Simulation summary

yttrium niobium carbide (YNb₄C₅) [C2/m, monoclinic] / r2SCAN meta-GGA / bulk modulus: 257 GPa
TiCoB3 [Cmcm] / r2SCAN meta-GGA / bulk modulus: 280 GPa
Sr₃SnSeS₃ [Cm, monoclinic] / r2SCAN meta-GGA / bulk modulus: 43 GPa
half-Heusler NbCoSb / r2SCAN meta-GGA / bulk modulus: 168 GPa
yttrium scandium germanide (YScGe₃) [P6₃/mmc, hexagonal] / r2SCAN meta-GGA / bulk modulus: 83 GPa
calcium zirconium oxide (CaZr₄O₄) [P2/m, monoclinic] / r2SCAN meta-GGA / bulk modulus: 120 GPa
Sb₄SiSe₄S₄ [F4̄3m, cubic] / r2SCAN+U / bulk modulus: 40 GPa
MgAlBO₄ [P2₁/m, monoclinic] / r2SCAN meta-GGA / bulk modulus: 186 GPa